DFT results

Within HSE06+D3(BJ), Hf3S4Te2 (P3m1) is found to have a density of electronic states g(E) within roughly 0.2 eV on either side of the Fermi level of 0.105 states/eV per atom.

Within revM06, PbMg2As2O8 (R-3) is found to have a computed min. direct gap of 7.712 eV.

Within HSE06, Cu4Ge (No. 125) (remark: doubtful) is found to have a density of electronic states g(E) within roughly 0.2 eV on either side of the Fermi level of 0.195 states/eV per atom.

Within GFN1-xTB (tight binding), Mo3NbSe7Te (No. 156) (ε_biax = +1% in the (0001) plane) (remark: doubtful: the average over energy may be far from the value at the Fermi level itself, and can even change the other way) is found to have a density of electronic states g(E) within roughly 0.4 eV on either side of the Fermi level of 0.353 states/eV per atom.

C4Cl4S3 (P-1) (at 1.5 GPa) was studied in GLLB-SC, where its orientationally averaged effective hole mass (harmonic average) equals 4.736 m_e.

C2F6Hg2O6S2 (No. 2) (P = 6 GPa) was studied in rVV10 (remark: doubtful: the cell isn't fully relaxed), where its lowest optical phonon frequency at Γ (imaginary shown as negative) equals 34.90 cm⁻¹.

Hg3Ta (No. 187) (in the TaAu3 lattice) was studied in r²SCAN, where its density of electronic states g(E) within roughly 0.2 eV on either side of the Fermi level equals 0.468 states/eV per atom, its ⟨vF⟩ equals 5.437 10⁵ m/s, its VRH shear modulus G equals 56.50 GPa, its Hill-averaged Young's modulus equals 156.2 GPa, its single-crystal elastic constant C11 equals 292.1 GPa and its single-crystal elastic constant C12 equals 201.6 GPa.

Within SevenNet-l3i5 (machine-learned potential), BaCa3O4 (Pm-3m) is found to have a volume of 17 Å³ per atom.

Within r²SCAN, Cd2GeTe4 (I-42m) is found to have a computed electronic band gap of 1.4 eV.

Within MACE-MPA-0 (machine-learned potential), U3O8 (P-62m) (started as Amm2) is found to have a ΔE relative to Cmmm of -0.47 meV atom⁻¹.

ZnAt2 (No. 122) was studied in LDA (remark: doubtful: it relaxed to a cell whose proportions differ from the given one's by over 8%), where its single-crystal elastic constant C13 equals 14.12 GPa, its single-crystal elastic constant C33 equals 25.33 GPa, its single-crystal elastic constant C44 equals 14.26 GPa, its isotropic Poisson ratio (VRH) equals 0.260, its aggregate compressional wave velocity VP equals 1.915 km/s and its transverse wave speed cT in a polycrystalline solid equals 1.091 km/s.

Within PBEsol, Al7NiFe2Ru4 (No. 12) (remark: without LO-TO splitting) is found to have a maximum zone-center phonon frequency (no LO-TO splitting) of 378 cm⁻¹.